First-principles data

amorphous InGaZnO_x (In/Ga/Zn molar ratio 3/2/1), Zn atom (bonded to 4 O; 3.43 Å from the defect) at interstitial H (charge +1; as a hydroxyl; nearest metals In at 2.5 Å, In at 2.5 Å, In at 2.6 Å, In at 3.1 Å and Ga at 3.3 Å)
functional: HSE06 on r2SCAN geometries
remark: such values missed their lab check; a learned potential made the glass
electric quadrupole interaction constant C_Q(⁶⁷Zn): 19.0 MHz

amorphous gallium zinc oxide with an atomic Ga:Zn ratio of 1:2, Zn atom (neighbours O at 1.97, 2.02, 2.03 and 2.10 Å; nearest metal Ga at 2.86 Å; 3.79 Å from the defect) at an O vacancy (charge +2; the missing O was bonded to 1 Ga and 3 Zn; nearest metals Ga at 2.1 Å, Zn at 2.4 Å, Zn at 2.4 Å, Zn at 2.6 Å and Zn at 3.3 Å)
functional: LAK on r2SCAN geometries
remark: such values missed their lab check; a learned potential made the glass; includes a lasting rearrangement of the glass
electric quadrupole interaction constant C_Q(⁶⁷Zn): 18.3 MHz
quadrupolar asymmetry: 0.64

amorphous indium zinc oxide with an atomic In:Zn ratio of 1:2, Zn atom (bonded to 4 O at 1.87 to 2.13 Å), defect-free, quenched sample 6
functional: HSE06 on r2SCAN geometries
remark: such values missed their lab check; a learned potential made the glass
electric quadrupole interaction constant C_Q(⁶⁷Zn): -28.1 MHz

amorphous indium zinc oxide with an atomic In:Zn ratio of 1:5, Zn atom (bonded to 3 O at 1.89 to 1.97 Å), defect-free, quenched sample 6
functional: DFT-r2SCAN
remark: such values missed their lab check; a learned potential made the glass
electric quadrupole interaction constant C_Q(⁶⁷Zn): 44.6 MHz
quadrupolar asymmetry: 0.52

amorphous InGaZnO4, Zn atom (bonded to 3 O and 1 H; to 4 O without the defect; 1.72 Å from the defect) at interstitial H (charge -1; as H on metal; nearest metals Ga at 1.7 Å, Zn at 1.7 Å, Zn at 2.7 Å, Ga at 3.3 Å and Ga at 3.3 Å)
functional: DFT-r2SCAN
remark: such values missed their lab check; a learned potential made the glass; usually not the lowest form at this charge; includes a lasting rearrangement of the glass; the sign means little, as η is near 1
electric quadrupole interaction constant C_Q(⁶⁷Zn): 17.4 MHz
quadrupolar asymmetry: 0.96

amorphous gallium zinc oxide with an atomic Ga:Zn ratio of 1:5, Zn atom (neighbours O at 1.90, 1.97 and 2.06 Å; H at 1.63 Å; nearest metal Zn at 2.83 Å; 1.63 Å from the defect) at an O vacancy holding one H (charge +1; as H on metal; the missing O was bonded to 1 Ga and 2 Zn; nearest metals Zn at 1.7 Å, Zn at 1.9 Å, Ga at 2.4 Å, Zn at 2.8 Å and Zn at 2.8 Å)
functional: DFT-r2SCAN
remark: such values missed their lab check; a learned potential made the glass
electric quadrupole interaction constant C_Q(⁶⁷Zn): 23.6 MHz
quadrupolar asymmetry: 0.16

amorphous InGaZnO_x (In/Ga/Zn molar ratio 1/1/4), Zn atom (bonded to 4 O; 3.96 Å from the defect) at interstitial H (charge +1; as a hydroxyl; nearest metals Zn at 2.3 Å, Ga at 2.6 Å, Ga at 2.7 Å, In at 2.9 Å and Zn at 2.9 Å)
functional: LAK on r2SCAN geometries
remark: such values missed their lab check; a learned potential made the glass
electric quadrupole interaction constant C_Q(⁶⁷Zn): -30.9 MHz

amorphous gallium zinc oxide with an atomic Ga:Zn ratio of 5:1, Zn atom (with a share of the trapped electrons; neighbours O at 1.95, 2.08 and 2.39 Å; nearest metal Ga at 2.36 Å; 2.25 Å from the defect) at interstitial H (charge -1; as a hydroxyl; nearest metals Zn at 2.2 Å, Ga at 2.6 Å, Ga at 2.7 Å, Ga at 2.8 Å and Ga at 2.9 Å)
functional: LAK on r2SCAN geometries
remark: such values missed their lab check; a learned potential made the glass; metals trap two of the electrons; includes a lasting rearrangement of the glass; the sign means little, as η is near 1
electric quadrupole interaction constant C_Q(⁶⁷Zn): 34.5 MHz
quadrupolar asymmetry: 0.97